Compound; System; Theory; Remark; Percentage contribution of tin to the conduction band minimum (CBM) [%]; CB edge exchange splitting (minority spin minus majority spin) [eV]
Sn-doped InAlP₂ (P-4m2, 3.12% of In sites substituted, 3.4×10²⁰ cm⁻³); neutral dopants arranged periodically in an ordered alloy, fixed undoped r2SCAN cell, without spin-orbit interaction; LAK on r2SCAN geometries; "not checked against measurements; its carriers are neither clearly free nor bound"; 4.1; 0.014